Computed values

Task: estimate the a collision-limit estimate on r2SCAN-D4//PBE0-D3(BJ) result for the gas-phase reaction GeMe3(iPr-amd) → GeMe3 + iPr-amd (iPr-amd: N,N'-diisopropylacetamidinato) (remark: not checked against measurements).
Answer: log10 of the upper-bound first-order rate constant (s⁻¹) in the high-pressure limit at 200 °C -11.0, log10 of the upper-bound first-order rate constant (s⁻¹) in the high-pressure limit at 300 °C -5.4 and log10 of the upper-bound first-order rate constant (s⁻¹) in the high-pressure limit at 400 °C -1.5

Task: estimate the DD-r2SCAN result for the gallium-hydrogen pair (Ga_Si–H_i) in low quartz (SiO2) (spin-polarized, total moment 0 μB at charge state 0 and 1 μB at charge state -1) (remark: it has rearranged away from the named sites; one charge is never the lowest (negative U); such values missed their lab check).
Answer: Franck-Condon photoionization energy for electron release from charge -1 4.47 eV and Eem for hole capture at q = -1 (vertical, if radiative) 6.11 eV

Task: estimate the hybrid DFT (HSE06) result for Al on C's site next to a vacancy of C in C (Fd-3m) (in its lowest form at each charge).
Answer: trap level Et − Ev (−2/−1) 2.87 eV, pressure coefficient of ε(-1/-2) − EV 1 meV/GPa and pressure derivative of the (-1/-2) level depth below the conduction-band minimum 4 meV/GPa

Q: What does PBEsol ΔSCF on r2SCAN+rVV10 geometries give for an F atom (bonded to Ti, and to Ir of the surface; one of 2 alike) of intact adsorbed TiF4 on bare Ir(111) (coverage 0.98 per nm²) (remark: its lab check passed, but had no case like this)?
A: The F 1s core-level binding energy relative to EF (calibrated against one experimental peak) is 683.47 eV.

Q: What does r2SCAN+rVV10 give for tBuCOOH adsorbed on bare Co(0001) (molecular adsorbate, areal density 1.19 nm⁻²) (remark: this method missed its lab check)?
A: The energy of adsorption, negative when adsorption is favorable is -1.09 eV.

Q: What does optB88-vdW//rev-vdW-DF2 give for C2H2* on Cu(111) (remark: the same calculation in rev-vdW-DF2 missed its lab check on binding energies)?
A: The adsorption free energy in the harmonic approximation at 200 °C and 10 Pa is -0.12 eV, the adsorption free energy in the harmonic approximation at 300 °C and 10 Pa is 0.13 eV and the adsorption free energy in the harmonic approximation at 400 °C and 10 Pa is 0.39 eV.

Q: What does r2SCAN+rVV10 give for O2 adsorbed on hydroxylated monoclinic HfO2(-111), with 2.3 terminal OH and 2.3 bridging OH per nm² (coverage 0.76 per nm², intact) (remark: not checked against measurements)?
A: The energy of adsorption, negative when adsorption is favorable is -0.30 eV.

Task: estimate the r2SCAN+rVV10 result for single Na atom on freestanding 1H-MoS2 monolayer with one S vacancy in the top S layer (at the site where it settles coming from above) (remark: this method missed its lab check).
Answer: z − z_mid, with z_mid the mid-plane of the sheet 2.78 Å